{"formula": "InZn5Zr6", "sg": "Immm", "case": "(001) face, 13.1 Å thick", "xc": "HSE", "mean density of states in a window of roughly ±0.2 eV centred on E_F [states/eV per atom]": 0.619}
{"formula": "Rh2TaMg", "sg": "P4/mmm", "case": "(110) face, 6.4 Å thick", "xc": "HSE", "mean density of states in a window of roughly ±0.2 eV centred on E_F [states/eV per atom]": 0.585}
{"formula": "Zn3Fe4", "case": "(001) surface slab, slab thickness ca. 10 Å, Miller indices {100} in the underlying cubic lattice, Ag substitution at the outermost Zn positions", "xc": "r²SCAN", "mean density of states in a window of roughly ±0.2 eV centred on E_F [states/eV per atom]": 0.724, "spin polarization around the Fermi energy [%]": -60.34, "maximum site-projected spin moment [μ_B]": 2.953}
{"formula": "Nb2CuZn3", "sg": "P63/mmc", "case": "(10-10) surface, 4.3 Å film", "xc": "GGA-PBEsol", "mean density of states in a window of roughly ±0.2 eV centred on E_F [states/eV per atom]": 0.667}
{"formula": "Hf2Ge", "sg": "I4/mcm", "case": "(101) face, 10.2 Å thick", "xc": "GGA-PBEsol", "mean density of states in a window of roughly ±0.2 eV centred on E_F [states/eV per atom]": 0.656}
{"formula": "W5Ag", "sg": "Cmmm", "case": "(100) surface, 9.1 Å film", "xc": "r²SCAN+SOC", "mean density of states in a window of roughly ±0.2 eV centred on E_F [states/eV per atom]": 0.898}
{"formula": "Zn3Ni2Nb", "sg": "P4/mmm", "xc": "GGA-PBEsol", "mean density of states in a window of roughly ±0.2 eV centred on E_F [states/eV per atom]": 0.508}
{"formula": "Pd4W", "sg": "R-3m", "xc": "GGA-PBEsol", "mean density of states in a window of roughly ±0.2 eV centred on E_F [states/eV per atom]": 1.129}